We ran RPBE on substitutional Zr on the Ni sublattice at the Σ9 (221)/[1-10] STGB in CsCl-type NiAl (A = 0.74 nm² per solute) (remark: not checked against measurements; a lower, rearranged form isn't counted; the cut leaves faces that lie above the crystal's plain ones) and found that its Rice-Wang change in the work of separation per solute atom (negative if embrittling) (solute left where the cleavage finds it) is -0.82 eV.
We ran r2SCAN on S solute atom in the Σ9 (221)/[1-10] symmetric tilt GB of face-centred cubic Cu (A = 0.77 nm² per solute) (remark: only its sign was checked against measurements) and found that its Rice-Wang change in the work of separation per solute atom (negative if embrittling) (solute at its most stable site on either fracture surface) is -1.76 eV and its change in the work of separation per area (solute at its most stable site on either fracture surface) is -0.37 J/m².
We ran PBEsol on S substituting for Ni at the coincidence interface of Si-terminated NiSi2(111) with Ti-terminated TiN(111) (one solute atom per 0.88 nm², matched at 7:12 surface cells, rotated by 10.9°, TiN strained by -2.8% and -2.8%) (remark: the same calculation in r2SCAN missed its lab check; an idealized interface, with no sites tried inside the TiN; the conductor would break within itself first) and found that its Rice-Wang change in the work of separation per solute atom (negative if embrittling) (solute on the TiN fracture surface) is -2.62 eV.
We ran RPBE on Sn at the (10-12)[1-210] symmetric tilt grain boundary in hcp Ru (one solute atom per 0.69 nm²) (remark: only its sign in r2SCAN was checked against measurements) and found that its Rice-Wang change in the work of separation per solute atom (negative if embrittling) (solute at its most stable site on either fracture surface) is -2.26 eV.
When F segregated to the Ir(111)/Ru(0001) coherent interface (Γ = 1/0.77 atoms/nm², 1:1 interface supercell, twisted by 0°, Ru lattice strained 0.5% and 0.5%) is calculated with r2SCAN (remark: this method missed its lab check; an idealized interface, with no sites tried inside the Ru; the conductor would break within itself first), the Rice-Wang change in the work of separation per solute atom (negative if embrittling) (solute on the Ru fracture surface) is -4.60 eV and the change in the work of separation per area (solute on the Ru fracture surface) is -0.96 J/m².
When Mo(110)/bcc-Ta(110) (coincidence interface, interfacial solute: Ti) (Γ = 1/0.63 atoms/nm², 9:8 interface supercell, twisted by 19.5°, Ta lattice strained 1.1% and 1.1%) is calculated with r2SCAN (remark: this method missed its lab check; an idealized interface, with no sites tried inside the Ta; an atom of the conductor has entered the other material), the Rice-Wang change in the work of separation per solute atom (negative if embrittling) (solute on the Mo fracture surface) is -0.24 eV and the change in the work of separation per area (solute on the Mo fracture surface) is -0.06 J/m².
We ran PBEsol on S-for-Ti substitution at the (011) twin interface in TiSi2 with the C54 structure (areal solute density 1/1.13 nm⁻², indices referred to a cell with a < b < c) (remark: not checked against measurements; the fracture surfaces are metastable) and found that its Rice-Wang change in the work of separation per solute atom (negative if embrittling) (solute at its most stable site on either fracture surface) is -2.99 eV.
We ran r2SCAN on Re segregated at the Σ5 (310)[001] symmetric tilt grain boundary in bcc Mo (A = 0.78 nm² per solute) (remark: only its sign was checked against measurements) and found that its Rice-Wang change in the work of separation per solute atom (negative if embrittling) (solute at its most stable site on either fracture surface) is 0.16 eV and its change in the work of separation per area (solute at its most stable site on either fracture surface) is 0.03 J/m².
We ran RPBE on interfacial Cu in the Rh(111)/Ta-TaN(0001) coincidence interface (Ta-terminated TaN, WC structure type) (area per solute 1.00 nm², supercell with 16:13 surface cells, rotation angle 13.9°, in-plane strains in TaN of 1.5% and 1.5%) (remark: the same calculation in r2SCAN missed its lab check; an idealized interface, with no sites tried inside the TaN; the conductor would break within itself first) and found that its Rice-Wang change in the work of separation per solute atom (negative if embrittling) (solute on the Rh fracture surface) is -0.23 eV.
We ran r²SCAN+rVV10 on S substituting for Si at the coincidence interface of Si-terminated CoSi2(111) with two sheets of graphene (one solute atom per 1.10 nm², matched at 3:7 surface cells, rotated by 10.9°, graphene strained by 0.1% and 0.1%) (remark: the same calculation in r2SCAN missed its lab check; an idealized interface, with no sites tried inside the graphene) and found that its Rice-Wang change in the work of separation per solute atom (negative if embrittling) (solute on the CoSi2 fracture surface) is 0.00 eV and its change in the work of separation per area (solute on the CoSi2 fracture surface) is 0.00 J/m².
We ran RPBE on Si substituting for Sc at the coincidence interface of Al3Sc(111) with Ti-terminated TiN(111) (one solute atom per 0.87 nm², matched at 1:4 surface cells, rotated by 0°, TiN strained by -3.4% and -3.4%) (remark: the same calculation in r2SCAN missed its lab check; an idealized interface, with no sites tried inside the TiN; the conductor would break within itself first) and found that its Rice-Wang change in the work of separation per solute atom (negative if embrittling) (solute on the TiN fracture surface) is 0.68 eV.
We ran RPBE on S substituting for Co at the coincidence interface of Si-terminated CoSi2(111) with Ta-terminated WC-type TaN(0001) (one solute atom per 0.86 nm², matched at 7:12 surface cells, rotated by 10.9°, TaN strained by -2.2% and -2.2%) (remark: the same calculation in r2SCAN missed its lab check; an idealized interface, with no sites tried inside the TaN; the conductor would break within itself first) and found that its Rice-Wang change in the work of separation per solute atom (negative if embrittling) (solute on the TaN fracture surface) is -3.84 eV.
When titanium substituting for tungsten at the (211) twin boundary in C11b WSi2 (A = 0.85 nm² per solute) is calculated with PBEsol (remark: not checked against measurements), the Rice-Wang change in the work of separation per solute atom (negative if embrittling) (solute at its most stable site on either fracture surface) is -0.17 eV.
We ran RPBE on Pb at the Σ5 (310)[001] symmetric tilt grain boundary in fcc Au (one solute atom per 0.54 nm²) (remark: only its sign in r2SCAN was checked against measurements) and found that its Rice-Wang change in the work of separation per solute atom (negative if embrittling) (solute at its most stable site on either fracture surface) is -0.37 eV.
When H at the coincidence-site interface formed by joining Cu(111) to Ti(0001) (Γ = 1/0.66 atoms/nm², 4:3 interface supercell, twisted by 30°, Ti lattice strained -0.6% and -0.6%) is calculated with RPBE (remark: the same calculation in r2SCAN missed its lab check; an idealized interface, with no sites tried inside the Ti; the conductor would break within itself first), the Rice-Wang change in the work of separation per solute atom (negative if embrittling) (solute on the Cu fracture surface) is 0.23 eV.
We ran RPBE on phosphorus substituting for copper at the (211) twin boundary in θ-CuAl2 (A = 0.74 nm² per solute) (remark: not checked against measurements) and found that its Rice-Wang change in the work of separation per solute atom (negative if embrittling) (solute at its most stable site on either fracture surface) is -1.18 eV.